First-principles data

PBE+U gives Cs₆V₂O₇ [P2₁/c, no. 14] a unit-cell edge length a of 7.311 Å, a unit-cell edge length b of 10.07 Å, a unit-cell parameter c of 12.48 Å and an angle β between the conventional lattice vectors a and c of 125.3 °.